Computed values

## HfKLaO6Ti (F-43m)
revPBE results
calculated band gap: 2.46 eV

## WS2, sheet, -0.5% uniaxial strain along a shortest lattice vector
WC results
calculated band gap: 1.82 eV

## AuCsSe (Cmcm), +3.6% axial strain along [100] at fixed cross-section
HSE06@PBE results
calculated band gap: 2.58 eV

## AsITe2 (Pmma)
GGA-PBEsol results
calculated band gap: 0.00 eV